Computed values

LDA+U run on trigonal ordered Cd₀.₅Zn₀.₅O [#156], substitutional iron impurity at the zinc site (site 2 of 3), substituted fraction x = 1/9 (remark: doubtful: the moment doesn't fit the electron count, so bands are partly filled on this k-mesh) finished: total spin magnetic moment of the cell = 5 μB, highest spin moment of any atom = 4.222 μB
MACE-MPA-0 (machine-learned potential) run on cubic ordered Mg₀.₂₅Cd₀.₇₅O [#215] finished: maximum zone-centre vibrational frequency of the computational cell = 477.9 cm^-1, CdO–MgO mixing energy (F-43m endmembers as reference) = -0.595 meV per atom